Simulation summary

optB88-vdW//rev-vdW-DF2 predicts that the reaction Mo(acac)2* → Mo(CH3C(O)CC(CH3)O)(acac)* + H* on Mo(110) (acac: acetylacetonate) (remark: this method puts whole depositions too far uphill) has a reaction energy (each species adsorbed separately) of -0.62 eV. RPBE//rev-vdW-DF2 gives loss of a C atom from CHC* to the Ru(0001) surface, leaving CH* + C* (remark: not checked against measurements) a reaction energy (each species adsorbed separately) of -0.26 eV.